Computed values

formula; case; functional; remark; result
clean Si0.5Ge0.5(100)-p(2×2) with buckled dimers; Si atom (bonded to 3 C and Cl) of intact adsorbed SiMe3Cl, coverage 0.82 × 10¹⁴ cm⁻²; r²SCAN ΔSCF on r²SCAN+rVV10 geometries; "its lab check passed, but had no case like this; one random arrangement of the alloy; at best metastable, as a reacted form is lower"; "Si 2p3/2 core-level binding energy (CLBE, from the surface's pre-adsorption vacuum level, aligned to one measured peak) 106.78 eV; ΔE_B(Si 2p3/2) relative to the substrate line 2.57 eV; initial-state component of the Si 2p3/2 binding energy shift with respect to the substrate line 0.92 eV; Si 2p3/2 core-level shift from the substrate line (final-state part only) 1.65 eV"
dried non-crystalline SiO2 with strained, surface-exposed Si and free OH at an areal density of 1.4 nm⁻²; Si atom (bonded to 4 O) of intact adsorbed Si(OEt)4, coverage 0.69 × 10¹⁴ cm⁻²; r²SCAN ΔSCF on r²SCAN+rVV10 geometries; "its lab check passed, but had no case like this; one small patch, and a learned potential made the glass; the surface is metastable, as it has a lower form; at best metastable, as a reacted form is lower"; "Si 2p3/2 core-level binding energy (CLBE, from the surface's pre-adsorption vacuum level, aligned to one measured peak) 109.01 eV; ΔE_B(Si 2p3/2) relative to the substrate line 0.20 eV; initial-state component of the Si 2p3/2 binding energy shift with respect to the substrate line 0.21 eV; Si 2p3/2 core-level shift from the substrate line (final-state part only) -0.01 eV"
a-Si3N4 with 4.3 F/nm² and 4.3 NH/nm²; "surface Si atom (bonded to 3 N, and to F of the adsorbate; 2.1 Å below the adsorbate-free surface's top heavy atom) beside reacted WF6 (split into F5W (on N) and F (on Si)), coverage 0.86 × 10¹⁴ cm⁻²"; PBEsol ΔSCF on r²SCAN+rVV10 geometries; "its lab check passed, but had no case like this; one small patch, and a learned potential made the glass; the surface is metastable, as it has a lower form; other products may be lower"; "Si 2p3/2 core-level binding energy (CLBE, from the surface's pre-adsorption vacuum level, aligned to one measured peak) 107.05 eV; ΔE_B(Si 2p3/2) relative to the substrate line 0.19 eV"
monoclinic HfO2 with a fluorinated (001) face carrying bridging fluorine at an areal density of 7.6 nm⁻²; "Si atom (bonded to 3 H and Si; 2.1 Å above the adsorbate-free surface's top heavy atom) of intact adsorbed Si2H6, coverage 0.95 × 10¹⁴ cm⁻²"; HSE06 ΔSCF on r²SCAN+rVV10 geometries; "its lab check passed, but had no case like this; one of several forms of this termination; the surface is metastable, as it has a lower form"; Si 2p3/2 core-level binding energy (CLBE, from the surface's pre-adsorption vacuum level, aligned to one measured peak) 106.35 eV
p(2×2) asymmetric-dimer reconstruction of clean Si(100); "surface Si atom (bonded to 2 Si, and to O of the adsorbate; 0.3 Å below the adsorbate-free surface's top heavy atom; one of 2 alike) beside reacted RuO4 (inserted into a surface Si-Si bond), coverage 0.85 × 10¹⁴ cm⁻²"; HSE06 ΔSCF on r²SCAN+rVV10 geometries; "its lab check passed, but had no case like this; other products may be lower"; "Si 2p3/2 core-level binding energy (CLBE, from the surface's pre-adsorption vacuum level, aligned to one measured peak) 105.23 eV; ΔE_B(Si 2p3/2) relative to the substrate line 0.94 eV"